Computed values

With PBEsol, we obtain for BaCuGa<sub>3</sub> (I4mm, no. 107) a cell volume per atom of 20.9 Å3/atom. Calculations on Co7Ag (P-6m2) with MACE-MPA-0 (machine-learned potential) yield a cell volume per atom of 11.8 Å3/atom. With PBEsol, we obtain for CeCrRu (Imma, no. 74) (remark: not the ground state; doubtful) a calculated band gap of 0.00 eV. Calculations on AlOSc<sub>3</sub> (Pm-3m, no. 221) (+3% equibiaxial strain in (111)) with r²SCAN yield a unit cell dimension a of 4.446 Å, a ρ<sub>calc</sub> of 3.365 g/cc, a ⟨d<sub>NN</sub>⟩ of 2.398 Å, a shortest bond length from O to its first coordination sphere of 2.223 Å, a distance from O to its farthest first-shell neighbor of 2.223 Å and a lattice strain Δd/d<sub>0</sub> of the (111) planes of -1.589 %. With DD-r2SCANH, we obtain for Br<sub>6</sub>CsMnSc (P312, no. 149) a calculated band gap of 5.75 eV. With PET-OMat-S (machine-learned potential), we obtain for AlCu<sub>7</sub> (P2/m, no. 10) a cell volume per atom of 12.1 Å3/atom. With optB86b-vdW, we obtain for AlNi<sub>3</sub>U<sub>2</sub> (P6<sub>3</sub>/mmc, no. 194) a magnetic moment of 0.35 μB/atom. Calculations on AsRh<sub>4</sub>Zn<sub>3</sub> (I4/mmm, no. 139) (lattice fixed to that of Rh<sub>4</sub>Zn<sub>3</sub>Sb) with MS-B86bl yield an average DOS within approximately ±0.2 eV of the Fermi level of 0.282 states/eV per atom. Calculations on C<sub>6</sub>Cs<sub>2</sub>N<sub>6</sub>NaRu (Fm-3m, no. 225) with SevenNet-0 (machine-learned potential) yield a cell volume per atom of 23.0 Å3/atom. With PBEsol, we obtain for Ag3Cu5 (P2/m) (+3% biaxial strain in the (001) plane, other dimensions held) (remark: doubtful: the k-mesh, or the interpolation on it, may be too coarse) an average DOS within approximately ±0.2 eV of the Fermi level of 0.306 states/eV per atom. Calculations on CN<sub>2</sub>Nb<sub>2</sub>Ta (P-3m1, no. 164) with AM05 yield an average DOS within approximately ±0.2 eV of the Fermi level of 0.434 states/eV per atom. Calculations on GaPu (P4/mmm, no. 123) with v2-sregTM (remark: not the ground state) yield a magnetic moment of 2.69 μB/atom.